Simulation summary

Compound	Space group	System	Theory	Result	lab value
La2NbO4	Cm	-	r2SCAN	formation energy per atom -3.2 eV per atom	-
Mg₂Mn₂SnSb	P4mm	-	r2SCAN	average volume per atom 21 A^3/atom	-
Ga5C	P-1	-	r2SCAN	crystallographic density Dx 5.38 g/cc; energy relative to competing phases 57 meV/atom; E_coh per atom 3.58 eV per atom; D(EF) 0.14 per eV per atom	-
Rb₃LiMn₂ScF₁₁	C2/m	-	r2SCAN+U	crystallographic density Dx 3.96 g/cc; energy relative to competing phases 27 meV/atom	-
Cu4IrO4	I4/m	-	r2SCAN	average volume per atom 13 A^3/atom	-
BeMnFeO4	Pnma	-	r2SCAN+U	bulk elastic modulus 192 GPa	-
2H-tungsten(IV) telluride	P6₃/mmc	spin-restricted	r2SCAN+rVV10	formation energy per atom -0.1 eV per atom	WTe2 (Pmn21): formation enthalpy = -38 kJ/mol (single crystal, 298.15 K, fluorine combustion calorimetry)
Ca5La2Mn8O24	Pm	-	r2SCAN+U	average volume per atom 11 A^3/atom	-
Cs₂IF (001)	P4/nmm	-	r2SCAN	IP 5.3 eV	-
Ni₂Pd₃ (105)	P4/mmm	-	r2SCAN	surface formation energy 1.6 J/m²	-
Co₂GeO₅	C2/c	-	r2SCAN+U	average volume per atom 9 A^3/atom	-
AlSnN	Pmn2₁	-	r2SCAN+rVV10	average volume per atom 16 A^3/atom	-
chalcopyrite zinc germanium diphosphide (110)	I4̄2d	-	r2SCAN	surface formation energy 0.9 J/m²	-
PrZrCl₇	P2₁/c	-	PET-OMat, harmonic, on a structure that the potential relaxed and DFT didn't	minimum optical mode frequency at Γ from a machine-learning force field (MLFF, imaginary modes negative) 15 cm-1; MLIP highest zone-center phonon frequency without the non-analytical correction 345 cm-1; lowest phonon frequency at cell-doubling wavevectors from a machine-learning potential (negative if imaginary) 10 cm-1; imaginary soft-mode frequency from an ML potential (most negative value, 0 if none) 0 cm-1; maximum phonon frequency (machine-learning potential) 345 cm-1; average phonon frequency from a machine-learning interatomic potential 155 cm-1	-
Hf₅Ti₂B₂	P2₁/m	-	r2SCAN	crystallographic density Dx 10.88 g/cc; E_coh per atom 6.32 eV per atom; D(EF) 0.55 per eV per atom	-
Sc₂Ti₂N₃	C2/m	-	r2SCAN	bulk elastic modulus 190 GPa	-
MgZn₃S₄	C2	-	r2SCAN	shear modulus μ 42 GPa; elastic modulus 108 GPa	-
MnMo₂O₇	C2/c	-	r2SCAN	energy by which the lowest altermagnetic ordering is favored over its best non-AM competitor -9.7 meV per magnetic atom	-
La3Ru7	Pnma	-	r2SCAN	formation energy per atom -0.1 eV per atom	-
MgGeO₂(OH)₂	P2₁	-	HSE06+D3	average volume per atom 8 A^3/atom	-
MgAlAsTe	P3m1	-	HSE06	calculated VBM–CBM gap 1.0 eV	-
Ca₃ZnCoO₆	Cmcm	-	r2SCAN+U	crystallographic density Dx 4.24 g/cc; energy relative to competing phases 99 meV/atom	-
WMo₂B₂ (101)	Cmmm	-	r2SCAN	surface formation energy 2.9 J/m²	-
In₇V₄Se₁₄	P3	-	r2SCAN	average volume per atom 28 A^3/atom	-
Ba₂BiCoO₅	I4/mmm	-	r2SCAN+U	average volume per atom 16 A^3/atom	-
NbFe₄Si₂	P4₂/mnm	-	r2SCAN	magnetization M 1.3 μB/atom	-
Ta₄C₃ (111)	P4₁22	-	r2SCAN	surface formation energy 2.9 J/m²	-
SiF₄ (silicon(IV) fluoride)	I4̄3m	-	diffusion Monte Carlo on cohesion (with LDA's fixed nodes)	cohesive energy E_coh from diffusion quantum Monte Carlo 5.08 eV per atom	-
LiAsF₆ (lithium hexafluoroarsenate(V))	R3̄	-	diffusion Monte Carlo on cohesion (with LDA's fixed nodes, against r2SCAN)	change in cohesive energy on going from DFT to diffusion QMC 0.08 eV per atom	-
Mn₂MoO₆	C2/c	-	r2SCAN+U	magnetization M 0.9 μB/atom	-
AlO(NO₃)	P2₁/c	-	r2SCAN+rVV10	formation energy per atom -1.4 eV per atom	-
Mo₆FeCo₂B₆	Immm	-	r2SCAN	crystallographic density Dx 8.83 g/cc; energy relative to competing phases 27 meV/atom; E_coh per atom 6.11 eV per atom; D(EF) 0.46 per eV per atom	-